Computed values

[HSE06 on r2SCAN+rVV10 geometries] monoclinic (P21/c) HfO2 with Sr on 3.12% of the cation sites and compensating vacancies on 1.56% of the O sites, clamped to the polar phase's (111) plane at +1% biaxial strain, in its own lowest orientation, one quasi-random Hf31SrO63 cell (remark: not checked against measurements): calculated Eg (counting any defect levels) = 5.3 eV
[LDA] polar orthorhombic (Pca21) ZrO2 with N on 3.12% of the anion sites and H on 3.12% of the anion sites, fully relaxed Zr32O60N2H2 supercell (remark: not checked against measurements): calculated Eg (counting any defect levels) = 3.4 eV
[HSE06 on r2SCAN+rVV10 geometries] monoclinic (P21/c) HfO2 with La on 6.25% of the cation sites and compensating vacancies on 1.56% of the O sites, stress-free, one quasi-random Hf30La2O63 cell (remark: not checked against measurements): calculated Eg (counting any defect levels) = 5.1 eV
[PBEsol] Gd-doped tetragonal (P42/nmc) ZrO2 with Gd on 6.25% of cation sites and compensating vacancies on 1.56% of O sites, lattice-matched to the polar phase's (111) plane under -3% biaxial strain, own minimum-energy orientation, cation disorder from a single Zr30Gd2O63 SQS (remark: not checked against measurements; the tetragonal cell is distorted, and is tetragonal only on average; 4f levels left out): calculated Eg (counting any defect levels) = 3.9 eV
[HSE06] Ca-doped tetragonal (P42/nmc) HfO2 with Ca on 3.12% of cation sites and compensating vacancies on 1.56% of O sites, fully relaxed, single Hf31CaO63 SQS (remark: not checked against measurements; the tetragonal cell is distorted, and is tetragonal only on average): calculated Eg (counting any defect levels) = 5.8 eV
[HSE06] wurtzite GaN doped with 25% Sc on the cation sites, with the dopants aligned in continuous columns along the c axis, fully relaxed Ga36Sc12N48 supercell (remark: this method missed its lab check): calculated Eg (counting any defect levels) = 3.6 eV
[HSE06 on r2SCAN+rVV10 geometries] wurtzite ZnO with Sr on 4.17% of the cation sites, stress-free, one quasi-random Zn46Sr2O48 cell, lowest unconstrained path found for polarization reversal in 48 formula units: calculated Eg (at the transition state) = 2.7 eV
[HSE06] wurtzite Ga0.75Sc0.25N with La on 8.33% of the cation sites, stress-free, one quasi-random Ga32Sc12La4N48 cell (remark: this method missed its lab check): calculated Eg (counting any defect levels) = 3.0 eV
[HSE06 on r2SCAN+rVV10 geometries] aluminum–silicon co-doped tetragonal Hf0.5Zr0.5O2 (P42/nmc), on 6.25% and 3.12% of cation sites respectively, with 1.56% of O sites vacant as compensation, fully relaxed, single Zr15Hf14Al2SiO63 SQS (remark: not checked against measurements; the tetragonal cell is distorted, and is tetragonal only on average): calculated Eg (counting any defect levels) = 5.6 eV
[HSE06] w-ZnO:Ca with Ca at 25% of cation sites, fully relaxed, single Zn36Ca12O48 SQS (remark: this method missed its lab check): calculated Eg (counting any defect levels) = 3.1 eV
[HSE06 on r2SCAN+rVV10 geometries] tetragonal (P42/nmc) Hf0.5Zr0.5O2 with Ti on 6.25% of the cation sites, clamped to the polar phase's (001) plane at 0% biaxial strain, in its own lowest orientation, one quasi-random Hf15Zr15Ti2O64 cell (remark: not checked against measurements): calculated Eg (counting any defect levels) = 5.2 eV
[HSE06 on r2SCAN+rVV10 geometries] Al0.67Sc0.33N with 8.33% cation-site Y doping in the layered-hexagonal (h-BN-type) phase, layers held planar, εxx = εyy = -1% referred to the wurtzite phase's (0001) plane, one SQS realization, Al28Sc16Y4N48 (remark: this method missed its lab check): calculated Eg (counting any defect levels) = 2.2 eV
[r2SCAN] wurtzite AlN co-doped with 2.08% C and 2.08% O on the anion sublattice, fully relaxed Al48CN46O supercell (remark: the same calculation in HSE06 missed its lab check): calculated Eg (counting any defect levels) = 4.4 eV
[HSE06 on r2SCAN+rVV10 geometries] polar orthorhombic (Pca21) ZrO2 with Sn on 25% of the cation sites, stress-free, one quasi-random Zr24Sn8O64 cell, uniform polarization reversal with oxygen crossing the cation planes, through Pbcm: calculated Eg (at the transition state) = 4.6 eV
[r2SCAN] w-GaN:Y with Y at 33.3% of cation sites, fully relaxed, single Ga32Y16N48 SQS (remark: the same calculation in HSE06 missed its lab check): calculated Eg (counting any defect levels) = 2.3 eV
[HSE06 on r2SCAN+rVV10 geometries] wurtzite Zn0.67Mg0.33O doped with Y (4.17% of cation sites), charge-compensated by cation vacancies (2.08% of cation sites), zero pressure, single Zn29Mg16Y2O48 SQS realization, uniform (no nucleation or domain walls) switching through the layered hexagonal structure: calculated Eg (at the transition state) = 3.3 eV
[HSE06] Sc-doped tetragonal (P42/nmc) Hf0.5Zr0.5O2 with Sc on 6.25% of cation sites and compensating vacancies on 1.56% of O sites, fully relaxed, single Hf15Zr15Sc2O63 SQS (remark: not checked against measurements): calculated Eg (counting any defect levels) = 5.7 eV
[HSE06] w-AlN:Sc with Sc at 27.1% of cation sites, fully relaxed, single Al35Sc13N48 SQS (remark: this method missed its lab check): calculated Eg (counting any defect levels) = 4.8 eV
[HSE06 on r2SCAN+rVV10 geometries] Li and Ti co-doped wurtzite AlN (4.17% and 8.33% of cation sites, respectively), fully relaxed, single Al42Ti4Li2N48 SQS (remark: this method missed its lab check): calculated Eg (counting any defect levels) = 3.4 eV
[HSE06 on r2SCAN+rVV10 geometries] w-AlN:Er with Er at 25% of cation sites, fully relaxed, single Al36Er12N48 SQS (remark: this method missed its lab check; 4f levels left out): calculated Eg (counting any defect levels) = 4.3 eV
[r2SCAN+rVV10] 5-layer stack of WS2 in AbA CaC BcB CaC AcA stacking, site order: bottom to top, uppercase = anion (remark: not checked against measurements): calculated Eg = 1.3 eV
[HSE06 on r2SCAN+rVV10 geometries] polar orthorhombic (Pca21) Hf0.5Zr0.5O2 with Nb on 12.5% of the cation sites and N on 6.25% of the anion sites, 0 GPa, one Hf14Zr14Nb4O60N4 quasirandom supercell, spatially uniform +P to −P switching, tetragonal pathway (remark: the tetragonal structure is distorted): calculated Eg (at the transition state) = 3.9 eV
[rev-vdW-DF2 with spin-orbit coupling] antiparallel bilayer of MoS2 in AbA BaB stacking, site order: bottom to top, uppercase = anion (remark: not checked against measurements): calculated Eg = 1.3 eV
[HSE06 on r2SCAN+rVV10 geometries] polar orthorhombic (space group No. 29) ZrO2 co-substituted with Gd (3.12% of cation sites) and Sc (3.12% of cation sites) plus compensating O-site vacancies (1.56% of O sites), 0 GPa, one Zr30GdScO63 quasirandom supercell, spatially uniform +P to −P switching, tetragonal pathway (remark: 4f levels left out): calculated Eg (at the transition state) = 5.2 eV